Calculated properties

| compound | symmetry | system | functional | remark | result |
|---|---|---|---|---|---|
| chalcopyrite silver aluminum ditelluride | - | Fe at the Al position (FeAl), 25% Fe-doped | PBEsol+SOC | doubtful: the moment doesn't fit the electron count, so bands are partly filled on this k-mesh | net magnetic moment of the simulation cell (spin only) 4.586 μ_B; largest local magnetic moment (spin contribution) 3.320 μ_B; magnitude of the largest atomic orbital magnetic moment 0.142 μ_B |
| Cs1 H3 Na2 | Immm, No. 71 | Pb at the Na position (PbNa), on 1 of 18 sublattice sites | AM05 | - | net magnetic moment of the simulation cell (spin only) 0.998 μ_B; largest local magnetic moment (spin contribution) 0.389 μ_B |
| chalcopyrite silver aluminium diselenide | I-42d, No. 122 | Ta at the Al position (TaAl), on 1 of 8 sublattice sites | DFT-PBEsol | - | net magnetic moment of the simulation cell (spin only) 1.926 μ_B; largest local magnetic moment (spin contribution) 1.007 μ_B |
| MnWO4 | P2/c | neutral W vacancy, 24-atom cell | rSCAN | - | net magnetic moment of the simulation cell (spin only) 14 μ_B; largest local magnetic moment (spin contribution) 3.765 μ_B |
| Na2Nb2Se3S | P3m1 | neutral Na vacancy (next to 3 S and 3 Se), 32-atom cell | DFT-HSE06 | doubtful | net magnetic moment of the simulation cell (spin only) 0.500 μ_B; largest local magnetic moment (spin contribution) 0.109 μ_B |
| Au1 K5 O2 Pt1 | P4/mmm, No. 123 | neutral interstitial H atom (H_i), 36-atom simulation cell | mBEEF | - | net magnetic moment of the simulation cell (spin only) 1.002 μ_B; largest local magnetic moment (spin contribution) 0.147 μ_B |
| Hf1 Mn4 V1 | F-43m, No. 216 | Ta at the Hf position (Ta_Hf), on 1 of 4 sublattice sites | TM | doubtful | net magnetic moment of the simulation cell (spin only) 10.67 μ_B; largest local magnetic moment (spin contribution) 0.803 μ_B |
| Ac2 Ge1 I2 | R-3m, No. 166 | As at the Ge position (AsGe), on 1 of 7 sublattice sites | PBE0 | - | net magnetic moment of the simulation cell (spin only) 1 μ_B; largest local magnetic moment (spin contribution) 0.035 μ_B |
| monoclinic diarsenic tritelluride | - | Fe at the As position (FeAs) (6-fold site), on 1 of 12 sublattice sites | vdW-DF-C09 | doubtful: the moment doesn't fit the electron count, so bands are partly filled on this k-mesh | net magnetic moment of the simulation cell (spin only) 3.464 μ_B; largest local magnetic moment (spin contribution) 2.869 μ_B |
| As1 Eu1 Rb1 S3 | P2_1/c, No. 14 | neutral Eu vacancy (VEu), 24-atom simulation cell | DFT-PBEsol | - | net magnetic moment of the simulation cell (spin only) 19 μ_B; largest local magnetic moment (spin contribution) 6.530 μ_B |
| As2 Ga3 In1 P2 | Pmm2, No. 25 | neutral P vacancy (VP) (next to 2 Ga and 2 In), 32-atom simulation cell | DD-r2SCANH | doubtful | net magnetic moment of the simulation cell (spin only) 0.500 μ_B; largest local magnetic moment (spin contribution) 0.071 μ_B |
| B1 Cu2 In1 S4 | I-4, No. 82 | As at the S position (AsS), on 1 of 20 sublattice sites | r2SCAN+rVV10 | - | net magnetic moment of the simulation cell (spin only) 1 μ_B; largest local magnetic moment (spin contribution) 0.150 μ_B |
| BSiPN4 | R3 | neutral N vacancy (3-fold site), 56-atom cell | r2SCAN+rVV10 | - | net magnetic moment of the simulation cell (spin only) 1 μ_B; largest local magnetic moment (spin contribution) 0.110 μ_B |
| Mg3 Rh1 Sc4 | P4/mmm, No. 123 | neutral Sc vacancy (VSc) (13-fold site), 32-atom simulation cell | r2SCAN+D3(BJ)-ATM | doubtful | net magnetic moment of the simulation cell (spin only) 2.817 μ_B |
| O9 Pb3 Ti1 Zr2 | Cm, No. 8 | Bi at the Pb position (BiPb) (7-fold site), on 1 of 9 sublattice sites | DFT-PBEsol | doubtful: the moment doesn't fit the electron count, so bands are partly filled on this k-mesh | net magnetic moment of the simulation cell (spin only) 0.667 μ_B; largest local magnetic moment (spin contribution) 0.119 μ_B |
| Ba1 S4 Sr1 Ti1 | P2_1/m, No. 11 | Y at the Sr position (YSr), on 1 of 4 sublattice sites | vdW-DF2 | - | net magnetic moment of the simulation cell (spin only) 0.979 μ_B; largest local magnetic moment (spin contribution) 0.347 μ_B |
| Cd1 Li4 P2 | R-3m, No. 166 | neutral Li vacancy (VLi) (6-fold site), 28-atom simulation cell | SCAN | doubtful | net magnetic moment of the simulation cell (spin only) 0.261 μ_B; largest local magnetic moment (spin contribution) 0.036 μ_B |
| NaHSe | Ama2 | As substituting for Se, 1 in 16 | DFT-r2SCAN | - | net magnetic moment of the simulation cell (spin only) 1 μ_B |
| Rb2VMnF6 | Fm-3m | Zr substituting for V, 1 in 4 | N12 | - | net magnetic moment of the simulation cell (spin only) 9 μ_B; largest local magnetic moment (spin contribution) 4.328 μ_B |
| Br1 Cs1 O4 | I4_1/amd, No. 141 | neutral Br vacancy (VBr), 24-atom simulation cell | DFT-PBEsol | doubtful: the cell isn't fully relaxed | net magnetic moment of the simulation cell (spin only) 3 μ_B; largest local magnetic moment (spin contribution) 0.494 μ_B |
| Li2B2S5 | Cmcm | C substituting for B, 1 in 8 | DFT-r2SCAN | - | net magnetic moment of the simulation cell (spin only) 1 μ_B; largest local magnetic moment (spin contribution) 0.394 μ_B |
| Cu2 Hg1 S4 Si1 | Pmn2_1, No. 31 | Tl at the Hg position (TlHg), on 1 of 4 sublattice sites | WC | doubtful | net magnetic moment of the simulation cell (spin only) 0.331 μ_B; largest local magnetic moment (spin contribution) 0.059 μ_B |
| Sn2OF5 | C2/m | N substituting for O, 1 in 4 | DFT-PBEsol | doubtful | net magnetic moment of the simulation cell (spin only) 0.154 μ_B; largest local magnetic moment (spin contribution) 0.024 μ_B |
| orpiment (As2S3) | P21/c | Cd substituting for As (site 2 of 2), 1 in 16 | rVV10 | - | net magnetic moment of the simulation cell (spin only) 1 μ_B; largest local magnetic moment (spin contribution) 0.259 μ_B |
| hexagonal GST147 | - | Mo at the Sb position (MoSb) (site 2 of 2), on 1 of 12 sublattice sites | rVV10 | - | net magnetic moment of the simulation cell (spin only) 3 μ_B; largest local magnetic moment (spin contribution) 2.170 μ_B |
| ilmenite-type calcium metastannate | - | Mo at the Ca position (MoCa), on 1 of 8 sublattice sites | MS-B86bl | doubtful: the moment doesn't fit the electron count, so bands are partly filled on this k-mesh | net magnetic moment of the simulation cell (spin only) 2.966 μ_B; largest local magnetic moment (spin contribution) 2.459 μ_B |
| NaTl2AlF6 | Fm-3m | neutral Al vacancy, 40-atom cell | DFT (LDA) | - | net magnetic moment of the simulation cell (spin only) 1 μ_B; largest local magnetic moment (spin contribution) 0.473 μ_B |
| Mg2 Se1 Te5 Zn4 | P3m1, No. 156 | neutral Zn antisite on the Te site (ZnTe) (site 5 of 5), 36-atom simulation cell | DFT-r2SCAN | doubtful | net magnetic moment of the simulation cell (spin only) 2 μ_B |
| Mg1 O3 V1 | Cmcm, No. 63 | Ti at the vanadium position (Ti_V), on 1 of 6 sublattice sites | DFT-r2SCAN | - | net magnetic moment of the simulation cell (spin only) 5 μ_B; largest local magnetic moment (spin contribution) 0.790 μ_B |
| Ni2GeO4 (nickel orthogermanate) | I4_1/amd, No. 141 | Bi at the Ge position (BiGe), on 1 of 4 sublattice sites | mBJ | - | net magnetic moment of the simulation cell (spin only) 15 μ_B; largest local magnetic moment (spin contribution) 1.761 μ_B |
| Cu1 Ga1 O6 Ti2 | R3, No. 146 | Pd at the Cu position (PdCu), on 1 of 4 sublattice sites | LAK | - | net magnetic moment of the simulation cell (spin only) 1 μ_B; largest local magnetic moment (spin contribution) 0.869 μ_B |
| 2H-ScCuO2 | P63/mmc | V substituting for Cu, 25% V | r2SCAN+SOC | doubtful: the moment doesn't fit the electron count, so bands are partly filled on this k-mesh | net magnetic moment of the simulation cell (spin only) 2.48 μ_B; largest local magnetic moment (spin contribution) 2.054 μ_B; magnitude of the largest atomic orbital magnetic moment 0.053 μ_B |